{"compound": "zirconium silicate (ZrSiO4)", "space_group": "I41/amd", "system": "defect pair of a fluorine-for-oxygen substitution and a nitrogen-for-oxygen substitution, charge +1, spin 1/2, about Cs symmetry, nucleus: Zr with 6 O at 2.07 to 2.25 Å, 1 N at 2.22 Å and 1 F at 2.61 Å, 2.22 Å from the atom with the most spin", "method": "r2SCAN on HSE06 geometries", "C_Q(⁹¹Zr) [MHz]": -48.1, "Voronoi spin population of the atom [electrons]": -0.007}
{"compound": "cobalt (Co)", "space_group": "Fm-3m", "system": "In impurity on the (111) surface, unreconstructed, with the B step (close-packed, with a triangular microfacet), on the vicinal (332) surface with terraces 11.3 Å wide, one In per 7.3 Å of step, relative to In in place of a top-layer Co atom in the terrace's middle", "method": "GGA-PBEsol", "remark": "not checked against measurements", "site energy for substitution of a step-edge Co atom [eV]": -0.34, "site energy for substitution of a top-layer Co atom at the foot of the step [eV]": 1.44, "site energy of the solute adsorbed at the step, with a bulk reservoir for the extra cobalt atom [eV]": -0.13, "E_site (solute adatom on the terrace, μ_Co = E_bulk per atom) [eV]": 0.38}